First-principles data

amorphous In-Ga-Zn oxide (In:Ga:Zn = 3:1:1), In atom (with a share of the trapped electrons; neighbours O at 2.24, 2.31, 2.34, 2.36 and 2.47 Å; nearest metal Zn at 3.04 Å; 3.02 Å from the defect) at interstitial H (charge -1; as a hydroxyl; nearest metals In at 2.7 Å, In at 2.7 Å, In at 3.0 Å, In at 3.3 Å and In at 3.5 Å)
functional: DFT (r2SCAN)
remark: not checked against measurements; a learned potential made the glass; it may ionize in a larger cell; metals trap two of the electrons, and in HSE06 such forms are almost never as stable as charge +1; without the cell's charged background, about 0.2 eV higher per unit of positive charge; with the core hole its sign may differ
initial-state indium 1s core-electron binding energy minus its mean value in the film without defects: 0.22 eV
initial-state ΔBE(In 1s) vs. the same atom without the defect: 0.15 eV

the reaction SiH3CH2CHCH2* → CH2CHCH2* + SiH3* on Co/Si-terminated CoSi(100)
functional: optB88-vdW//rev-vdW-DF2
remark: not checked against measurements
energy of reaction with all species adsorbed separately: -0.12 eV

In-Ga-Zn oxide (amorphous, 2:1:1 metal atomic ratio), O atom (bonded to 3 In and 1 Zn; 3.06 Å from the defect) at an O vacancy (charge +2; the missing O was bonded to 2 In and 2 Ga; nearest metals In at 2.2 Å, In at 2.5 Å, Ga at 2.5 Å, Ga at 2.6 Å and In at 3.0 Å)
functional: HSE06 on r2SCAN geometries
remark: such values missed their lab check; a learned potential made the glass; includes a lasting rearrangement of the glass
C_Q (e²qQ/h) of ¹⁷O: 2.73 MHz

In-Ga-Zn oxide (amorphous, 1:3:2 metal atomic ratio), O atom (bonded to 1 Ga and 2 Zn at 1.84 to 1.94 Å), defect-free, melt-quenched sample 2
functional: DFT (r2SCAN)
remark: such values missed their lab check; a learned potential made the glass
C_Q (e²qQ/h) of ¹⁷O: 3.83 MHz
EFG asymmetry parameter η: 0.68

non-crystalline TiO$_{2}$ with 4.1 surface OH groups per square nanometer, reaction O-H* + Mo(MeCp)(CO)2(NO) → O-Mo(CO)2(NO)* + MeCpH (Mo(MeCp)(CO)2(NO) = dicarbonyl(methylcyclopentadienyl)(nitrosyl)molybdenum), surface cell area 1.46 nm², p = 10 Pa
functional: transition-state theory on r2SCAN+rVV10
remark: not checked against measurements; one patch of a glass that a learned potential made
E$_{a}$,des of the gaseous product at 250 °C (Arrhenius): 1.01 eV
base-10 logarithm of the Arrhenius A factor for release of the gaseous product from the surface, in s⁻¹, at 250 °C: 17.3
lg(k$_{des}$/s⁻¹) for gaseous product desorption, T = 250 °C: 7.6

Ir (space group Fm$\bar{3}$m, no. 225), Ir-site Sn at the energy barrier top for 1/6[11$\bar{2}$] shear on (111)
functional: DFT (r2SCAN)
tin Bader net charge at the nearest site to the fault plane: 1.15 e
nearest-neighbor distance of Sn on the site nearest the fault plane: 2.71 Å
Bader charge on Sn in the bulk-like region far from the fault: 1.19 e
d$_{NN}$(Sn) far from the fault: 2.753 Å
relaxation volume Ω$_{rel}$ in the bulk-like region distant from the fault: 4.8 Å³

methylated amorphous SiO2 (a model of SiOCH), with 2.8 Si-CH3 and 1.4 OH per nm², bis(ethylcyclopentadienyl)ruthenium adsorbed on a full inhibitor layer of HCOOH (bound by HCOOH + OH* → CHO2* + H2O; 1.4 per nm²), less one molecule per cell,, 1.45 nm² cell, gas at 10 Pa
functional: transition-state theory on rev-vdW-DF2//r2SCAN+rVV10
remark: not checked against measurements; one patch of a glass that a learned potential made; the slab may have a lower form; with estimated vibrations
common logarithm of the fraction of sites occupied by the intact molecule at equilibrium at 250 °C, disregarding reactions: -9.5

gas-phase reaction V(NtBu)I3 → V(NtBu)I2 + I
functional: a collision-limit estimate on ωB97M(2)//PBE0-D3(BJ)
remark: not checked against measurements; far from the other functionals
log10 of the upper limit to the high-pressure-limit rate constant (s⁻¹) at 200 °C: -12.3
log10 of the upper limit to the high-pressure-limit rate constant (s⁻¹) at 300 °C: -7.0
log10 of the upper limit to the high-pressure-limit rate constant (s⁻¹) at 400 °C: -3.3

TS of the silylation Al(CH$_{3}$)$_{3}$(g) + SiH$_{2}$Cl$_{2}$(g) → Al(SiHCl$_{2}$)(CH$_{3}$)$_{2}$(g) + CH$_{4}$(g), singlet PES
functional: ωB97X-D3(BJ)
magnitude of ν$_{imag}$: 1333 cm^-1
length of the additional Al-H bond between the two reactants: 1.66 Å
Mayer bond order of the additional Al–H bond between the two reactants: 0.27
Hirshfeld partial charge summed over the first reactant's atoms: 0.07 e

EtOH adsorbed on bare β-Si3N4(0001), coverage 0.67 per nm², reacted: split into C2H5O (on Si) and H (on N), 1 O-H bond opened
functional: ωB97M-V//r2SCAN+rVV10
remark: not checked against measurements; the surface is metastable, as it has a lower form; other products may be lower
reactive adsorption energy relative to the gas-phase molecule (negative = exothermic): -4.08 eV

a-InGaZnO$_{4}$ at a low density of 5.53 g/cm³, O atom (neighbours Ga at 1.87 Å (which has 4 O), Zn at 1.89 Å (4 O), In at 2.06 Å (5 O); 3.23 Å from the defect) at an O vacancy (charge 0; the missing O was bonded to 1 Ga and 3 Zn; nearest metals Zn at 1.7 Å, Ga at 1.8 Å, Zn at 2.2 Å, Zn at 3.3 Å and Zn at 3.5 Å)
functional: DFT (r2SCAN)
remark: not checked against measurements; a learned potential made the glass; with the core hole its sign may differ
initial-state oxygen 1s core-electron binding energy minus its mean value in the film without defects: -0.45 eV
initial-state ΔBE(O 1s) vs. the same atom without the defect: -0.77 eV

[RuO(O$_{2}$)(OH)$_{2}$(H$_{2}$O)] in water, trigonal bipyramidal, triplet, ligand bound by 1 O; ligand, in any protonation state: peroxide
functional: ωB97M-V/SMD//B3LYP-D4 with no outer waters
remark: a ligand is largely a radical, so the oxidation state is only formal
atomic spin population of ruthenium: 0.52